First-principles data

tetragonal lanthanum gallium antimonide (La2GaSb4) (P-4m2) by mBEEF => density of states within about 0.4 eV of the Fermi level 0.318 states/eV per atom
rhombohedral sodium aluminum lead oxide (NaAlPb2O6) (R3), palladium atom occupying a sodium lattice site, on 1 of 4 sublattice sites by PBEsol+SOC (remark: doubtful: the moment doesn't fit the electron count, so bands are partly filled on this k-mesh) => net spin moment of the cell 1.592 μB, largest spin moment on one atom 1.156 μB, largest orbital moment on one atom, in size 0.200 μB